Ca$_5$ZnO$_6$ (C2/m) by r2SCAN, from the elastic constants → longitudinal sound speed of a polycrystal 7.53 km/s, shear sound speed of a polycrystal 4.27 km/s, Debye temperature from the elastic constants 599 K
ScV$_2$O$_6$ (Cm) by r2SCAN+U, from the elastic constants → longitudinal sound speed of a polycrystal 5.20 km/s, shear sound speed of a polycrystal 3.12 km/s, Debye temperature from the elastic constants 400 K
ScCu2 (I4/mmm) by r2SCAN, from the elastic constants → longitudinal sound speed of a polycrystal 5.18 km/s, shear sound speed of a polycrystal 2.68 km/s, Debye temperature from the elastic constants 356 K
AgMnO$_2$ (C2/m) by r2SCAN+U, from the elastic constants → longitudinal sound speed of a polycrystal 5.14 km/s, shear sound speed of a polycrystal 2.37 km/s, Debye temperature from the elastic constants 311 K
Ga4SbAs3 (P-43m) by r2SCAN+rVV10, from the elastic constants → longitudinal sound speed of a polycrystal 4.83 km/s, shear sound speed of a polycrystal 2.83 km/s, Debye temperature from the elastic constants 322 K
Mn3PdS6 (C2/m) by r2SCAN, from the elastic constants → longitudinal sound speed of a polycrystal 4.99 km/s, shear sound speed of a polycrystal 2.48 km/s, Debye temperature from the elastic constants 308 K
CrP$_2$O$_7$ (P2$_1$/c) by r2SCAN+U, from the elastic constants → longitudinal sound speed of a polycrystal 6.87 km/s, shear sound speed of a polycrystal 3.85 km/s, Debye temperature from the elastic constants 539 K
Cd$_4$MnTe$_5$ (I$\bar{4}$) by r2SCAN, from the elastic constants → longitudinal sound speed of a polycrystal 3.27 km/s, shear sound speed of a polycrystal 1.58 km/s, Debye temperature from the elastic constants 161 K
Sr$_2$Sn$_3$O$_8$ (C2/m) by r2SCAN, from the elastic constants → longitudinal sound speed of a polycrystal 5.59 km/s, shear sound speed of a polycrystal 2.87 km/s, Debye temperature from the elastic constants 384 K
Ag$_2$CdGeTe$_2$S$_2$ (C2) by r2SCAN, from the elastic constants → longitudinal sound speed of a polycrystal 3.49 km/s, shear sound speed of a polycrystal 1.65 km/s, Debye temperature from the elastic constants 182 K
Be$_2$Ge$_2$As$_3$P (C2) by r2SCAN, from the elastic constants → longitudinal sound speed of a polycrystal 5.98 km/s, shear sound speed of a polycrystal 3.68 km/s, Debye temperature from the elastic constants 449 K
La$_2$SnTe (C2/c) by r2SCAN, from the elastic constants → longitudinal sound speed of a polycrystal 3.78 km/s, shear sound speed of a polycrystal 2.15 km/s, Debye temperature from the elastic constants 210 K
AgMg$_2$InS$_4$ (Cm) by r2SCAN+rVV10, from the elastic constants → longitudinal sound speed of a polycrystal 4.68 km/s, shear sound speed of a polycrystal 2.14 km/s, Debye temperature from the elastic constants 251 K
SrCaMgP2 (Cmc21) by r2SCAN+rVV10, from the elastic constants → longitudinal sound speed of a polycrystal 5.78 km/s, shear sound speed of a polycrystal 3.45 km/s, Debye temperature from the elastic constants 386 K
YInO3 (P63cm) by r2SCAN, from the elastic constants → longitudinal sound speed of a polycrystal 6.40 km/s, shear sound speed of a polycrystal 3.29 km/s, Debye temperature from the elastic constants 454 K
chalcopyrite ZnGeP$_2$ by r2SCAN, from the elastic constants → longitudinal sound speed of a polycrystal 6.16 km/s, shear sound speed of a polycrystal 3.64 km/s, Debye temperature from the elastic constants 440 K [lab value: Debye temperature = 428 K (chalcopyrite, calorimetric, 0 K value, low-temperature specific heat)]
ZnBeTe2 (I-42d) by r2SCAN+rVV10, from the elastic constants → longitudinal sound speed of a polycrystal 4.29 km/s, shear sound speed of a polycrystal 2.46 km/s, Debye temperature from the elastic constants 275 K
ZnIn$_2$SnP$_4$ (I$\bar{4}$) by r2SCAN+rVV10, from the elastic constants → longitudinal sound speed of a polycrystal 5.16 km/s, shear sound speed of a polycrystal 2.86 km/s, Debye temperature from the elastic constants 326 K